First-principles data

At the DFT-PBEsol level, tetragonal Al$_{2}$GaN$_{2}$As [I4mm] (remark: doubtful: the result may have an error that comes from the set-up or the analysis) shows a reflectance at 589 nm of 19.98 %, a refractive index at 589 nm of 1.702 and an extinction coefficient at 589 nm of 1.099.
According to HSE06+BSE, orthorhombic Pb$_{2}$ScBiSn$_{2}$O$_{9}$ [Cmmm] has a reflectance at 589 nm of 20.66 % and a refractive index at 589 nm of 2.667.
According to DFT-HSE06, NaCoRhF6 [P312] has a reflectance at 589 nm of 4.794 %, a refractive index at 589 nm of 1.561, an extinction coefficient at 589 nm of 0.000, a refractive index at 193 nm of 1.677 and an extinction coefficient at 193 nm of 0.055.
At the DFT-PBEsol level, CaNi2As2 [P4/nmm] shows a reflectance at 589 nm of 45.27 %, a refractive index at 589 nm of 1.862, a refractive index at 193 nm of 2.289 and an extinction coefficient at 193 nm of 2.125.
According to DFT-r2SCAN, rhombohedral V$_{2}$Mn$_{3}$Co [R-3m] has a reflectance at 589 nm of 64.75 %, a refractive index at 589 nm of 3.846, an extinction coefficient at 589 nm of 4.490, a refractive index at 193 nm of 0.870 and an extinction coefficient at 193 nm of 2.398.
At the DFT-r2SCAN level, cubic Ca$_{2}$CdSn [Fm-3m] shows a reflectance at 589 nm of 58.34 %, a refractive index at 589 nm of 2.146, an extinction coefficient at 589 nm of 3.272, a refractive index at 193 nm of 0.669 and an extinction coefficient at 193 nm of 1.597.
According to HSE06+BSE, ilmenite-type zinc metastannate has a reflectance at 589 nm of 12.87 % and a refractive index at 589 nm of 2.119.
According to DFT-PBEsol, trigonal VTi$_{2}$Si$_{3}$C$_{6}$ [P3m1] (ε_[11-20] = -2%, uniaxial) has a reflectance at 589 nm of 42.13 %, a refractive index at 589 nm of 4.141, an extinction coefficient at 589 nm of 1.482, a refractive index at 193 nm of 1.929 and an extinction coefficient at 193 nm of 1.663.
At the DFT-r2SCAN level, NiGaO3 [P63/mmc] (on the lattice of MnGaO3) shows a reflectance at 589 nm of 22.11 %, a refractive index at 589 nm of 1.609, an extinction coefficient at 589 nm of 1.207, a refractive index at 193 nm of 1.347 and an extinction coefficient at 193 nm of 0.739.
At the r2SCAN+rVV10 level, trigonal Sc$_{2}$Ge$_{2}$O$_{5}$ [P-3m1] shows a reflectance at 589 nm of 22.32 %, a refractive index at 589 nm of 2.736, an extinction coefficient at 589 nm of 0.364, a refractive index at 193 nm of 1.861 and an extinction coefficient at 193 nm of 1.675.
According to DFT-PBEsol, tetragonal TaW$_{5}$Mo$_{4}$ [P4/mmm] (+3% (001) biaxial strain) has a reflectance at 589 nm of 58.70 %, a refractive index at 589 nm of 3.908 and a refractive index at 193 nm of 1.040.
At the DFT-r2SCAN level, tetragonal In$_{2}$B$_{3}$N$_{3}$P$_{2}$ [I-4m2] shows a reflectance at 589 nm of 59.47 %, a refractive index at 193 nm of 1.474 and an extinction coefficient at 193 nm of 1.610.
At the DFT-PBEsol level, TiMn4Al [F-43m] (-3% biaxial strain in the (111) plane) shows a reflectance at 589 nm of 64.44 %, a refractive index at 589 nm of 3.236, an extinction coefficient at 589 nm of 4.297, a refractive index at 193 nm of 0.867 and an extinction coefficient at 193 nm of 2.175.
At the TASK level, tetragonal Zr$_{4}$TiZn$_{5}$ [P4/mmm] shows a reflectance at 589 nm of 52.81 %, a refractive index at 589 nm of 3.818, an extinction coefficient at 589 nm of 3.025, a refractive index at 193 nm of 1.876 and an extinction coefficient at 193 nm of 1.636.
According to DFT-r2SCAN, tetragonal TaNi$_{6}$Cd [P4/mmm] (-1% (001) biaxial strain) has a reflectance at 589 nm of 65.25 %, a refractive index at 589 nm of 2.788, an extinction coefficient at 589 nm of 4.212, a refractive index at 193 nm of 1.195 and an extinction coefficient at 193 nm of 2.058.
At the HLE17 level, Hf₂SSeTe₂ [Pmm2, orthorhombic] shows a reflectance at 589 nm of 36.57 %, an extinction coefficient at 589 nm of 1.276, a refractive index at 193 nm of 1.783 and an extinction coefficient at 193 nm of 1.435.
At the revTPSS level, orthorhombic GaB$_{4}$P$_{4}$Sb [Imm2] shows a reflectance at 589 nm of 31.35 %, a refractive index at 589 nm of 3.543, an extinction coefficient at 589 nm of 0.084, a refractive index at 193 nm of 1.810 and an extinction coefficient at 193 nm of 3.288.
At the DFT-PBEsol level, Ir2Al3 [I4/mmm] shows a reflectance at 589 nm of 39.00 %, a refractive index at 589 nm of 3.419, an extinction coefficient at 589 nm of 1.701, a refractive index at 193 nm of 2.232 and an extinction coefficient at 193 nm of 2.308.
At the r2SCAN-L level, tetragonal Hf$_{4}$ZrRh [P4/mmm] shows a reflectance at 589 nm of 53.16 %, a refractive index at 589 nm of 3.195, an extinction coefficient at 589 nm of 3.113, a refractive index at 193 nm of 1.306 and an extinction coefficient at 193 nm of 2.245.
According to DFT-PBEsol, rhombohedral CuAlSe$_{2}$ (copper aluminum diselenide) [R3m] has a reflectance at 589 nm of 27.33 %, a refractive index at 589 nm of 3.072, an extinction coefficient at 589 nm of 0.572, a refractive index at 193 nm of 1.930 and an extinction coefficient at 193 nm of 2.273. In the lab, CuAlSe2 (chalcopyrite, I-42d) shows a refractive index of 2.6.
At the DFT-PBEsol level, trigonal HgZnTe$_{2}$ [P3m1] shows a reflectance at 589 nm of 35.75 %, a refractive index at 589 nm of 3.835, an extinction coefficient at 589 nm of 0.706, a refractive index at 193 nm of 1.261 and an extinction coefficient at 193 nm of 2.155.
At the DFT-r2SCAN level, orthorhombic Cs$_{4}$Pb$_{2}$Cl$_{4}$IBr$_{3}$ [Amm2] shows a reflectance at 589 nm of 10.26 %, a refractive index at 589 nm of 1.942, an extinction coefficient at 589 nm of 0.000 and an onset of strong absorption (10 per μm) of 3.914 eV.
According to DFT-PBEsol, tetragonal Ni$_{4}$FeAl$_{5}$ [P4/mmm] has a reflectance at 589 nm of 42.94 %, a refractive index at 589 nm of 2.182, an extinction coefficient at 589 nm of 2.274, a refractive index at 193 nm of 1.859 and an extinction coefficient at 193 nm of 2.408.
According to MGGAC, hexagonal Re$_{6}$CoNi [P-6m2] has a reflectance at 589 nm of 65.12 %, a refractive index at 589 nm of 3.518, an extinction coefficient at 589 nm of 4.464, a refractive index at 193 nm of 1.196 and an extinction coefficient at 193 nm of 2.933.